First-principles data

Compound & Case & Functional & Remark & BE(Zn 2p3/2) relative to E_vac of the surface prior to adsorption (single-line experimental calibration) [eV] \\
\hline
hydroxylated (0001) surface of wurtzite ZnO with 5.6 bridging OH groups per nm² & surface Zn atom (bonded to 3 O, and to O of the adsorbate; 1.3 Å below the adsorbate-free surface's top heavy atom; one of 2 alike) beside intact adsorbed CO2, θ = 0.92 nm⁻² & PBEsol ΔSCF on r2SCAN+rVV10 geometries & the slab has an unscreened polarization field; the slab's own field lowers the top's lines by roughly 0.2 eV against the substrate's; its calibration, in a metal, may not carry over; a bond of the surface opens & 1024.18 \\